Calculated properties

Compound  Symmetry  Theory  Result
titanium nickel nitride Ti$_2$NiN  #63  r²SCAN  field gradient Vzz (Ni) -2.03 ×10²¹ V/m²; field gradient's asymmetry (Ni) 0.63; quadrupole coupling size (Ni) 7.96 MHz; highest NQR line (Ni) 4.24 MHz; field gradient Vzz (N) -0.22 ×10²¹ V/m²; field gradient's asymmetry (N) 0.07
Na6Au7Cd16  Fm-3m  r²SCAN  field gradient Vzz (Na) 0.86 ×10²¹ V/m²; field gradient's asymmetry (Na) 0.00; quadrupole coupling size (Na) 2.17 MHz; highest NQR line (Na) 1.09 MHz
Zr-Pd-Zn compound Zr$_2$Pd$_3$Zn$_2$  #12  r²SCAN  field gradient Vzz (Zr) 4.64 ×10²¹ V/m²; field gradient's asymmetry (Zr) 0.76; quadrupole coupling size (Zr) 19.8 MHz; highest NQR line (Zr) 5.44 MHz; field gradient Vzz (Zn) -3.90 ×10²¹ V/m²; field gradient's asymmetry (Zn) 0.13
scandium zirconium nickel antimonide ScZrNi$_2$Sb$_2$  #122  r²SCAN  field gradient Vzz (Sb) -0.67 ×10²¹ V/m²; field gradient's asymmetry (Sb) 0.40; quadrupole coupling size (Sb) 8.79 MHz; highest NQR line (Sb) 2.56 MHz